{"formula": "MgLa2GeO6", "sg": "R-3", "case": "In substituting for Mg, 1 in 4", "xc": "HSE06", "remark": "doubtful: it includes the strain energy of another functional's geometry", "substitutional energy [eV]": 6.4}
{"formula": "Ga3Al2P5", "sg": "C2", "case": "Si substituting for P (site 3 of 3), 1 in 15", "xc": "PBEsol", "substitutional energy [eV]": 2.1}